[r2SCAN+rVV10] Ca-substituted Pbca ZrO₂ (antipolar orthorhombic), Ca/(all cations) = 3.12%, compensating O vacancy site fraction = 1.56%, epitaxial constraint: polar phase (001), biaxial strain +2%, orientation of lowest energy for this phase, 1 SQS, Zr₃₁CaO₆₃ (remark: not checked against measurements): energy referenced to the polar Pca21 film = -22.8 meV per formula unit
[DFT (LDA)] antipolar orthorhombic (Pbca) ZrO2 with Al on 6.25% of the cation sites and compensating vacancies on 1.56% of the O sites, clamped to the polar phase's (001) plane at +1% biaxial strain, in its own lowest orientation, one quasi-random Zr30Al2O63 cell (remark: not checked against measurements): energy referenced to the polar Pca21 film = 2.8 meV per formula unit
[DFT (r2SCAN)] antipolar o-Hf₀.₅Zr₀.₅O₂ (Pbca), epitaxial constraint: polar phase (001), biaxial strain +3%, orientation of lowest energy for this phase, 1 SQS, Hf₁₆Zr₁₆O₆₄ (remark: not checked against measurements): energy referenced to the polar Pca21 film = -16.1 meV per formula unit
[r2SCAN+rVV10] calcium-doped tetragonal Hf₀.₅Zr₀.₅O₂ (space group P42/nmc) with Ca on 3.12% of its cation sites and compensating vacancies on 1.56% of its O sites, epitaxial constraint: polar phase (111), biaxial strain 0%, orientation of lowest energy for this phase, 1 SQS, Zr₁₆Hf₁₅CaO₆₃ (remark: this method missed its lab check): energy referenced to the polar Pca21 film = 36.6 meV per formula unit
[DFT (LDA)] Sr-substituted Pbca ZrO₂ (antipolar orthorhombic), Sr/(all cations) = 3.12%, compensating O vacancy site fraction = 1.56%, epitaxial constraint: polar phase (001), biaxial strain -3%, orientation of lowest energy for this phase, 1 SQS, Zr₃₁SrO₆₃ (remark: not checked against measurements): energy referenced to the polar Pca21 film = -83.7 meV per formula unit
[r2SCAN+rVV10] non-polar orthorhombic (Pbcn) HfO2 with Sc on 6.25% of the cation sites and compensating vacancies on 1.56% of the O sites, clamped to the polar phase's (001) plane at -3% biaxial strain, in its own lowest orientation, one quasi-random Hf30Sc2O63 cell (remark: not checked against measurements): energy referenced to the polar Pca21 film = 20.0 meV per formula unit
[HSE06 on r2SCAN+rVV10 geometries] Al-substituted Pbca HfO₂ (antipolar orthorhombic), Al/(all cations) = 6.25%, compensating O vacancy site fraction = 1.56%, epitaxial constraint: polar phase (111), biaxial strain 0%, orientation of lowest energy for this phase, 1 SQS, Hf₃₀Al₂O₆₃ (remark: not checked against measurements): energy referenced to the polar Pca21 film = 6.3 meV per formula unit
[DFT (LDA)] antipolar orthorhombic (Pbca) HfO2 with Sr on 3.12% of the cation sites and compensating vacancies on 1.56% of the O sites, clamped to the polar phase's (111) plane at 0% biaxial strain, in its own lowest orientation, one quasi-random Hf31SrO63 cell (remark: not checked against measurements): energy referenced to the polar Pca21 film = -16.3 meV per formula unit
[HSE06 on r2SCAN+rVV10 geometries] lanthanum-doped tetragonal Hf₀.₅Zr₀.₅O₂ (space group P42/nmc) with La on 6.25% of its cation sites and compensating vacancies on 1.56% of its O sites, epitaxial constraint: polar phase (111), biaxial strain +3%, orientation of lowest energy for this phase, 1 SQS, Hf₁₅Zr₁₅La₂O₆₃ (remark: the same calculation in r2SCAN+rVV10 missed its lab check; the tetragonal cell is distorted, and is tetragonal only on average): energy referenced to the polar Pca21 film = 8.1 meV per formula unit
[DFT (PBEsol)] Si-doped monoclinic HfO₂ (P21/c) with 6.25% of cation sites substituted, epitaxial constraint: polar phase (001), biaxial strain -2%, orientation of lowest energy for this phase, 1 SQS, Hf₃₀Si₂O₆₄ (remark: not checked against measurements): energy referenced to the polar Pca21 film = -50.8 meV per formula unit
[DFT (r2SCAN)] polar orthorhombic (Pca21) HfO₂ with Ce on 6.25% of the cation sites, epitaxial constraint: polar phase (111), biaxial strain +3%, orientation of lowest energy for this phase, 1 SQS, Hf₃₀Ce₂O₆₄ (remark: not checked against measurements): energy referenced to the polar Pca21 film = 0.0 meV per formula unit
[DFT (LDA)] ZrO₂ (monoclinic, P21/c), in-plane cell vectors of the polar phase's (111) plane scaled by +2% biaxial strain, own orientation of lowest energy (remark: not checked against measurements): energy referenced to the polar Pca21 film = -15.9 meV per formula unit